ordered W0.75Mo0.25SSe (space group Cm) (+1.6% equibiaxial strain in (100), other strain components zero) was studied in GFN1-xTB (tight binding), where its direction-averaged hole mass mh (harmonic mean) equals 0.716 m_e, its energy relative to the unstrained structure equals 5.821 meV/atom and its average in-plane normal stress (+ tensile, − compressive) equals 3.142 GPa.

Within rev-vdW-DF2, GaB2N2P (space group Cm) (remark: doubtful) is found to have a direction-averaged hole mass mh (harmonic mean) of 0.506 m_e.

Within LAK, Rb2AgSbBr6 (space group Fm-3m) is found to have a direction-averaged hole mass mh (harmonic mean) of 0.347 m_e.

Pb3Sn2Se2Te3 (space group I4mm) (under uniaxial strain of +3% in the [110] direction) was studied in r2SCAN (remark: doubtful: the k-points may have missed a band edge, or a crossing of bands), where its direction-averaged hole mass mh (harmonic mean) equals 0.160 m_e.

CSiO4 (space group F-43m) was studied in r2SCAN (remark: doubtful), where its direction-averaged hole mass mh (harmonic mean) equals 1.434 m_e.

rock-salt ZnO (space group Fm-3m) (+1.6% biaxial strain in the (001) plane, other dimensions held) was studied in RPBE, where its direction-averaged hole mass mh (harmonic mean) equals 0.807 m_e. Experimentally, unstrained ZnO (P63mc) has a hole mass of 0.59 m_e (overall value).

γ-Ca2SiO4 (space group Pnma) was studied in PBEsol, where its direction-averaged hole mass mh (harmonic mean) equals 3.572 m_e.

Hf3TiS8 (space group P2/m) (+1.5% biaxial strain in the (001) plane, other dimensions held) was studied in PBE+D3(BJ), where its direction-averaged hole mass mh (harmonic mean) equals 0.634 m_e, its energy relative to the unstrained structure equals 4.634 meV/atom and its average in-plane normal stress (+ tensile, − compressive) equals 2.481 GPa.

ordered Sc0.5In0.5N (space group Pmmn) was studied in PW91 (remark: doubtful), where its direction-averaged hole mass mh (harmonic mean) equals 0.596 m_e.

WSSe (space group Cm) (ε_biax = -0.8% in the (100) plane) was studied in GFN1-xTB (tight binding) (remark: doubtful), where its direction-averaged hole mass mh (harmonic mean) equals 0.820 m_e.

Within rev-vdW-DF2, Ga2B2N3As (space group Pmm2) (at p = 4 GPa) is found to have a direction-averaged hole mass mh (harmonic mean) of 0.949 m_e.

Ag3HBr2 (space group P-3m1) was studied in RPBE, where its direction-averaged hole mass mh (harmonic mean) equals 0.331 m_e.

Within PBE, SnSi5C6 (space group R3) is found to have a direction-averaged hole mass mh (harmonic mean) of 0.629 m_e.

InScO3 (space group R32) was studied in PBE (remark: doubtful), where its direction-averaged hole mass mh (harmonic mean) equals 1.461 m_e.

Within LDA, vacancy-ordered double perovskite potassium hexabromoplatinate(IV) (space group Fm-3m) (remark: doubtful) is found to have a direction-averaged hole mass mh (harmonic mean) of 1.167 m_e.

Within GLLB-SC, tantalum pentoxide (space group Cmmm) (ε_biax = +2% in the (100) plane) (remark: doubtful) is found to have a direction-averaged hole mass mh (harmonic mean) of 2.594 m_e.

Within GFN1-xTB (tight binding), 19H-silicon carbide (+2.25% equibiaxial strain in (11-20), other strain components zero) is found to have a direction-averaged hole mass mh (harmonic mean) of 1.137 m_e. Experimentally, unstrained SiC (4H, P63mc) has a hole mass of 1 m_e (density-of-states).

Sr2TiSnO6 (space group Fm-3m) (in the unit cell of Ba2TiSnO6) was studied in PBE (remark: doubtful), where its direction-averaged hole mass mh (harmonic mean) equals 1.167 m_e.

Within PBEsol, PbSi5N8 (space group R-3m) (remark: doubtful) is found to have a direction-averaged hole mass mh (harmonic mean) of 0.959 m_e.

InGaAlN3 (space group Imm2) was studied in r2SCAN+D3(BJ), where its direction-averaged hole mass mh (harmonic mean) equals 0.422 m_e.

Within r2SCAN, YSc2AlN4 (space group P4/mmm) is found to have a direction-averaged hole mass mh (harmonic mean) of 0.365 m_e.

MgZn2O3 (space group Cmc21) (+3% biaxial strain in the (001) plane) was studied in PBE+D3(BJ), where its direction-averaged hole mass mh (harmonic mean) equals 0.798 m_e.

Within AM05, ordered Ga0.5Al0.5As (space group Pmc21) is found to have a direction-averaged hole mass mh (harmonic mean) of 0.195 m_e.

scandium aluminate (space group C2/m) (ε_biax = -0.75% in the (001) plane) was studied in PBEsol, where its direction-averaged hole mass mh (harmonic mean) equals 2.086 m_e.

Within PBE, rhombohedral cesium germanium bromide (in the unit cell of CsGeCl3) is found to have a direction-averaged hole mass mh (harmonic mean) of 0.073 m_e.

Within PBEsol, WSeO6 (space group Fm-3m) (remark: doubtful) is found to have a direction-averaged hole mass mh (harmonic mean) of 1.541 m_e.

Within LAK, scandium niobate (space group P-4m2) is found to have a direction-averaged hole mass mh (harmonic mean) of 1.335 m_e.

Within PBE, Pb2TiSnO6 (space group P4/mmm) (at p = 3 GPa) (remark: doubtful) is found to have a direction-averaged hole mass mh (harmonic mean) of 0.492 m_e.

A two-dimensional crystal of SnBiSbTe4 (+1% in-plane uniaxial strain perpendicular to the shortest lattice vector) was studied in PBEsol, where its direction-averaged hole mass mh (harmonic mean) equals 0.715 m_e.

SeSnO4 (space group Cmmm) was studied in PBEsol, where its direction-averaged hole mass mh (harmonic mean) equals 0.604 m_e.

Within r2SCAN+rVV10, SrAl2HfO6 (space group R32) (remark: doubtful) is found to have a direction-averaged hole mass mh (harmonic mean) of 1.915 m_e.

Within PBE, Hf2N2O (space group Cc) is found to have a direction-averaged hole mass mh (harmonic mean) of 1.105 m_e.